[DD-r2SCANH] ScSbSe3 in P2_1/m, #11, (001) plane strained biaxially by +1.6%: computed lowest direct band-gap energy E_dir = 1.636 eV